DFT results

1. Zr₄CdAlC₂ (P6̄m2), +0.75% isotropic strain within the (0001) plane: PET-OMAD-S (machine-learned potential) strain-induced change in total energy 1.416 meV per atom, mean in-plane stress (negative in compression) 1.740 GPa
2. Nb₂CO (R3̄m), uniaxial [11̄00] strain of +2%, laterally clamped: SevenNet-l3i5 (machine-learned potential) strain-induced change in total energy 3.130 meV per atom, tension-positive uniaxial stress 4.058 GPa
3. MoFe₂Al (I4/mmm), -1.5% isotropic strain within the (001) plane: EAM (force field) (remark: doubtful) strain-induced change in total energy 3.190 meV per atom, mean in-plane stress (negative in compression) -2.483 GPa
4. B2AsSb (R3m), -2% uniaxial strain along [0001]: MACE-MPA-0+D3(BJ) (machine-learned potential) strain-induced change in total energy 3.843 meV per atom, tension-positive uniaxial stress -3.878 GPa
5. SnCO4 (I-4), +2.4% biaxial strain in the (001) plane: PET-OMAD-S (machine-learned potential) strain-induced change in total energy 1.998 meV per atom, mean in-plane stress (negative in compression) 1.073 GPa
6. MgHg₂SeTe₂ (P3m1), [0001]–[112̄0] shear strain: +0.75%: LDA (remark: doubtful: the cell may not be fully relaxed) strain-induced change in total energy 0.067 meV per atom
7. WGeSi (I4mm), +1.5% isotropic strain within the (100) plane: PET-MAD-S 1.6 (machine-learned potential) strain-induced change in total energy 7.804 meV per atom, mean in-plane stress (negative in compression) 5.831 GPa
8. MgZnO2 (I-42d), +1% biaxial strain in the (100) plane, other dimensions held: rigid-ion Morse (force field) strain-induced change in total energy 2.019 meV per atom, mean in-plane stress (negative in compression) 2.659 GPa
9. ZnS (P3m1), +2.4% isotropic strain within the (0001) plane: PET-OMat-S (machine-learned potential) strain-induced change in total energy 10.33 meV per atom, mean in-plane stress (negative in compression) 3.293 GPa
10. GaAlN2 (P3m1), +1% biaxial strain in the (0001) plane, other dimensions held: PBE (remark: doubtful: it includes the strain energy of another functional's geometry) strain-induced change in total energy -4.471 meV per atom
11. ordered Co₂Hf₀.₅Zr₀.₅Si₂ (C2/m), -0.75% isotropic strain within the (100) plane: PET-OMAD-S (machine-learned potential) strain-induced change in total energy 1.463 meV per atom, mean in-plane stress (negative in compression) -2.431 GPa
12. SrPt₂As₂ (P4/nmm), -1.5% isotropic strain within the (001) plane: MACE-MPA-0 (machine-learned potential) strain-induced change in total energy 2.671 meV per atom, mean in-plane stress (negative in compression) -1.403 GPa
13. ordered Cd₀.₅Zn₀.₅O (P3m1), +4.5% biaxial (0001) strain at constant perpendicular cell length: PBEsol strain-induced change in total energy 36.90 meV per atom, mean in-plane stress (negative in compression) 8.859 GPa
14. BiSb (R3m), +1.5% [0001] uniaxial strain: PBEsol strain-induced change in total energy 0.767 meV per atom, tension-positive uniaxial stress 0.456 GPa
15. Pb2BiTaO6 (R-3), -1% uniaxial strain along [11-20]: MACE-MPA-0 (machine-learned potential) strain-induced change in total energy 0.374 meV per atom, tension-positive uniaxial stress -0.753 GPa
16. GaN, +3.6% isotropic strain within the (112̄0) plane: Tersoff (force field) strain-induced change in total energy 32.48 meV per atom, mean in-plane stress (negative in compression) 12.28 GPa
17. CSi₂ (P3̄m1), uniaxial [112̄0] strain of +1.5%, laterally clamped: Tersoff (force field) strain-induced change in total energy 2.930 meV per atom, tension-positive uniaxial stress 4.873 GPa
18. WS₂ (P6₃/mmc), +4.5% biaxial (0001) strain at constant perpendicular cell length: GFN1-xTB (tight binding) strain-induced change in total energy 48.34 meV per atom, mean in-plane stress (negative in compression) 9.249 GPa
19. Ge4SSe3 (Pm), +2% uniaxial strain along [100]: rev-vdW-DF2 strain-induced change in total energy 0.554 meV per atom, tension-positive uniaxial stress 0.391 GPa
20. Mg₃PAs (Pmm2), +3% biaxial (001) strain at constant perpendicular cell length: PBEsol strain-induced change in total energy 15.37 meV per atom, mean in-plane stress (negative in compression) 3.405 GPa
21. ordered WS₁.₅Se₀.₅ (P3m1), -0.5% isotropic strain within the (0001) plane: PBE+D3(BJ) strain-induced change in total energy 0.807 meV per atom, mean in-plane stress (negative in compression) -1.448 GPa
22. Sc2InGaO6 (P-3m1), -1.5% uniaxial strain along [11-20]: PET-MAD-S 1.6 (machine-learned potential) strain-induced change in total energy 0.507 meV per atom, tension-positive uniaxial stress -0.973 GPa
23. Sn₃ZnO₄, 2D sheet, biaxially strained in plane by +4.5%: PET-MAD-S 1.6 (machine-learned potential) strain-induced change in total energy 40.30 meV per atom, avg. in-plane σ2D (tension > 0) 3.569 N/m
24. AuCuPd (P2/m), [100]–[010] shear strain: +2.4%: MACE-MPA-0 (machine-learned potential) strain-induced change in total energy 1.601 meV per atom, shear component of the stress tensor 1.390 GPa